Simulation summary

Formula, Case, Functional, Remark, Displacement of the most displaced sheet atom [Å], Magnetic moment from the integrated net spin density [μ_B], "Magnitude of the largest atomic moment opposing the main one, in its PAW sphere [μ_B]", max. local moment magnitude (PAW sphere) [μ_B]
one CH4 molecule on free-standing monolayer 1H-MoS2 with a hole of one ring (three Mo and three S columns), chemisorbed, r²SCAN+rVV10, "one such state, which may not be the lowest", 0.11, 0.00, 0.60, 0.60